Simulation summary

When a parallel bilayer of GaSe-type AlS on PtS2 in AbC BccB stacking (sites lettered from the bottom, anions in capitals, strained to a common lattice) is calculated with HSE06 on r²SCAN+rVV10 geometries (remark: not checked against measurements), the calculated energy gap is 2.3 eV. When wurtzite-phase Al0.67Sc0.33N in which phosphorus occupies 2.08% of the anion positions (stress-free, one quasi-random Al32Sc16PN47 cell) is calculated with HSE06 on r²SCAN+rVV10 geometries (remark: this method missed its lab check), the calculated energy gap (counting any defect levels) is 3.9 eV. We ran DFT (LDA) on polar orthorhombic (Pca21) HfO2 with La on 9.38% of the cation sites and V on 9.38% of the cation sites (stress-free, one quasi-random Hf26La3V3O64 cell) (remark: not checked against measurements; the polar phase is strongly distorted) and found that its calculated energy gap (counting any defect levels) is 1.8 eV. When zinc-blende-type GaN alloyed with Zn and Ge at cation fractions of 16.7% and 16.7%, respectively (stress-free, one quasi-random Ga32Zn8Ge8N48 cell) is calculated with r²SCAN+rVV10 (remark: the same calculation in HSE06 missed its lab check), the calculated energy gap (counting any defect levels) is 1.5 eV. We ran DFT (LDA) on (Zn, Ti) co-doped layered hexagonal Al0.75Sc0.25N with 8.33% Zn and 8.33% Ti on the cation sites, layers held flat (stress-free, one quasi-random Al28Sc12Ti4Zn4N48 cell) (remark: the same calculation in HSE06 missed its lab check) and found that its calculated energy gap (counting any defect levels) is 0.7 eV. We ran HSE06 on r²SCAN+rVV10 geometries on polar orthorhombic (Pca21) ZrO2 with Ga on 3.12% of the cation sites and V on 3.12% of the cation sites (stress-free, one quasi-random Zr30GaVO64 cell) (remark: not checked against measurements) and found that its calculated energy gap (counting any defect levels) is 3.2 eV. When (Mg, Si) co-doped layered hexagonal GaN with 8.33% Mg and 8.33% Si on the cation sites, layers held flat (clamped to the wurtzite phase's (0001) plane at -2% biaxial strain, one quasi-random Ga40Mg4Si4N48 cell) is calculated with HSE06 on r²SCAN+rVV10 geometries (remark: this method missed its lab check), the calculated energy gap (counting any defect levels) is 3.1 eV. When 1L AgSbP2S6 (CuInP2S6 prototype) (relaxed from a polar start) is calculated with HSE06 on r²SCAN+rVV10 geometries (remark: not checked against measurements; it has no polar well), the calculated energy gap is 2.4 eV.